1. La2CF in R3m: r2SCAN meta-GGA volume per atom 19.9 Å^3/atom
2. Ti2Rh5P in Pbam: r2SCAN meta-GGA total solar absorptance of an opaque surface 43 %, daylight transmittance of a 10 nm film 14 %, width of the photon-energy range with hyperbolic dispersion 0.00 eV, average interband dielectric loss factor ε″ over the 800–2500 nm band 40
3. Mg2MnNbN4 in P2/m: r2SCAN meta-GGA ⟨q_Bader⟩(Mg) 1.72 e, ⟨q_Bader⟩(Mn) 1.56 e, ⟨q_Bader⟩(Nb) 2.38 e, ⟨q_Bader⟩(N) -1.85 e
4. FrTlCl3 in R-3: r2SCAN+rVV10 calculated minimum vertical gap between the valence and conduction bands 1.75 eV, bandgap calculated with spin–orbit coupling (SOC) 1.14 eV, calculated min. direct gap (incl. SOC) 1.74 eV
5. Ni3RhS6 in R3: r2SCAN+SOC Rh orbital magnetic moment (spin quantization axis along c) 0.000 Bohr magnetons, orbital magnetic moment of rhodium with spins along the a axis 0.004 Bohr magnetons
6. Pd8SnTe2 in Cm: r2SCAN meta-GGA ρλ product along the least favorable axis 37.2 ×10⁻¹⁶ Ω m²
7. C7H14Cl2O3 in Pmn21: r2SCAN+rVV10 electric field gradient Vzz at Cl 35.8 ×10²¹ V/m², EFG asymmetry parameter η at the Cl site 0.08, magnitude of the Cl quadrupole coupling constant 70.7 MHz, frequency of the uppermost Cl NQR line 35.4 MHz
8. In2PaNbO8 in Cmmm: r2SCAN shifted to the HSE06 gap long-wavelength index of refraction 2.11, high-frequency dielectric constant ε∞ 4.44, n at 589 nm 2.16, optical anisotropy Δn in the long-wavelength limit 0.207, optical anisotropy Δn (589 nm) 0.226, Abbe no. 27
9. SrCa6Ir in C2/c: r2SCAN meta-GGA second-order elastic constant C44 9.7 GPa, second-order elastic constant C55 8.7 GPa, second-order elastic constant C66 8.2 GPa, second-order elastic constant C15 -3.0 GPa, second-order elastic constant C25 0.7 GPa, second-order elastic constant C35 3.4 GPa
10. BaMnRhAs2 in I-4m2: r2SCAN meta-GGA magnitude of the As quadrupole coupling constant 74.3 MHz, frequency of the uppermost As NQR line 39.1 MHz
11. KTlMgF4 in I4mm: HSE06 hybrid DFT calculated bandgap energy 5.13 eV
12. TlFe2S3 in P21/m: r2SCAN shifted to the HSE06 gap calculated E_onset − Eg 0.12 eV, threshold energy for direct absorption of 10 per micrometer 2.51 eV, direct absorption coefficient at 589 nm 0.00 per μm, η_max of an ideal 0.5 μm thick solar cell (direct transitions only) 14.3 %